First-principles data

When CuNbS$_3$ in Pnma is calculated with r2SCAN shifted to the HSE06 gap, the refractive index n along [100] at λ = 589 nm is 3.04, the refractive index along the b axis at 589 nm is 3.77 and the refractive index n in the crystallographic c direction at λ = 589 nm is 3.67.
We ran r2SCAN+rVV10 shifted to the HSE06 gap on RbKHgBr$_4$ in P2$_1$/m and found that its refractive index along the b axis at 589 nm is 1.85, its refractive index for 589 nm light polarised at an angle of 3° to the a-axis is 1.86 and its refractive index n for 589 nm light polarised almost normal to the a–b plane is 1.87.
We ran r2SCAN shifted to the HSE06 gap on LaAgTa$_2$O$_7$ in I$\bar{4}$m2 and found that its index of refraction at 589 nm for light polarized perpendicular to the c-axis is 2.03 and its refractive index n in the crystallographic c direction at λ = 589 nm is 2.15.
We ran r2SCAN+rVV10 shifted to the HSE06 gap on Tl$_2$PuS$_3$ in P2$_1$/m and found that its principal refractive index at 589 nm (axis inclined 22° to c) is 2.96, its refractive index for 589 nm light polarised at an angle of 17° to the a-axis is 3.04 and its refractive index along the b axis at 589 nm is 3.71.
When Zr$_6$CI$_{12}$ in R$\bar{3}$ is calculated with r2SCAN+rVV10 shifted to the HSE06 gap, the index of refraction at 589 nm for light polarized perpendicular to the c-axis is 3.27 and the refractive index n in the crystallographic c direction at λ = 589 nm is 3.16.
We ran r2SCAN shifted to the HSE06 gap on K$_3$Be$_2$PaO$_6$ in P$\bar{3}$m1 and found that its index of refraction at 589 nm for light polarized perpendicular to the c-axis is 1.73 and its refractive index n in the crystallographic c direction at λ = 589 nm is 1.74.
When Li$_3$CuO$_3$ in P4$_2$/mnm is calculated with r2SCAN shifted to the HSE06 gap, the index of refraction at 589 nm for light polarized perpendicular to the c-axis is 2.49 and the refractive index n in the crystallographic c direction at λ = 589 nm is 1.73.
We ran r2SCAN+U+rVV10 shifted to the HSE06 gap on NiSbO2Cl in P21/m and found that its refractive index for 589 nm light polarised at an angle of 26° to the a-axis is 2.16, its refractive index along the b axis at 589 nm is 2.26 and its principal refractive index at 589 nm (axis inclined 22° to c) is 2.28.